Simulation summary

As measured, unstrained AlN (hexagonal, P63mc) has a band gap of 6.0 eV. wurtzite AlN (P63mc) (+2.4% uniaxial strain along [11-20]) was studied in GW (G0W0@PBE), where its calculated lowest direct band-gap energy E_dir equals 5.295 eV.

MnSiN2 (Pna21) (spins ferromagnetic) was studied in mBJ, where its magnetic moment equals 1.2 μ_B/atom.

Within SevenNet-0 (machine-learned potential), Hf3ZrO8 (P-4m2) is found to have a softest optical mode frequency at q = 0 (negative if unstable) of -50.17 cm-1.

Within r²SCAN, In3PAs2 (Cmc21, #36) is found to have a volume of 28 A^3/atom.

Mo4S5Se3 (P3m1) (+2% biaxial strain in the (0001) plane) was studied in PET-MAD-S 1.6+D3(BJ) (machine-learned potential), where its energy difference ΔE with respect to the unstrained lattice equals 10.56 meV per atom and its average in-plane stress (tensile positive) equals 4.274 GPa.

Ge2SbInS5 (P3m1) was studied in HSE, where its calculated energy band gap equals 0.2 eV.

LiMg14SbO16 (P4/mmm, #123) (-0.75% biaxial strain in the (110) plane) was studied in GGA-PBEsol, where its volume equals 10 A^3/atom.

Within PW91, La2MnCoSi2 (P-4m2, #115) (+1% biaxial strain in the (001) plane) is found to have a magnetic moment of 0.1 μ_B/atom.